First-principles data

CuAgGa2Se4 in #5 by PET-OMAD-S (machine-learned potential) → cell volume per atom 22.9 Å^3/atom
In3AlP4 in #166, under uniaxial strain of -3% in the [0001] direction by DFT-PBEsol → electronic density of states near the Fermi level (within about 0.2 eV) 0.459 states/eV per atom, E_strained − E_unstrained 4.655 meV atom⁻¹, axial stress under uniaxial loading (tensile positive) -2.366 GPa
rammelsbergite (NiAs2) in #58, biaxial ε_∥ = +1.5%, (001) plane by DFT-r2SCAN → electronic density of states near the Fermi level (within about 0.2 eV) 0.386 states/eV per atom, E_strained − E_unstrained 4.186 meV atom⁻¹, average in-plane stress (tensile positive) 2.893 GPa
C8H8O2Te2 in P-1, at 1.5 GPa by HLE17 → electronic density of states near the Fermi level (within about 0.4 eV) 0.095 states/eV per atom
La2Sc3GaN6 in Pm, on the lattice of Y2Sc3GaN6 by DFT-HSE06 → theoretical band gap 0.79 eV
V2PdAg in #123 by DFT-HSE06 → formation energy from the elements 0.17 eV atom⁻¹
Sc6Bi2SbTe3 in #12, biaxial ε_∥ = -1.5%, (001) plane by r2SCAN+SOC → electronic density of states near the Fermi level (within about 0.4 eV) 0.558 states/eV per atom, E_strained − E_unstrained 3.728 meV atom⁻¹, average in-plane stress (tensile positive) -1.518 GPa
AgAuCdO2 in #15 by DFT-HSE06 → theoretical band gap 1.06 eV